Computed values

Compound; Symmetry; Case; Theory; Remark; Computed bandgap energy [eV]
AgIn2SbTe2(100) slab; Cmc21; 13.7 Å film; r2SCAN+D4; -; 0.57
Sn4OF6; P212121; -; HSE; -; 4.14
Y4BiTe2S; Imma; -; WC; -; 0.00
Ni4AgPdSn8; C2/m; -; GGA-PBEsol; -; 0.00
TaNbW2Co12; Fmm2; -; HSE; -; 0.00
Ge3S2Se4; -; sheet; r2SCAN+D3(BJ); doubtful: the result may owe much to the strain of another method's geometry; 0.00
AuF2; Cmce; sheet, 4 layers; LDA; -; 0.00
Pb2CdSnTe4; P4mm; (110) surface, 12.6 Å film; HSE; -; 0.35
W3Mo2Ni; Amm2; -; HSE; -; 0.00
Ca2CuAgTe2F2; P-4m2; -; PBEsol+D3; -; 1.47
CaNi4Si2(001) slab; P42/mnm; 9.0 Å film; SCAN+rVV10; -; 0.00
Y2Pt10Al3Ga; Amm2; -; SOGGA11; -; 0.00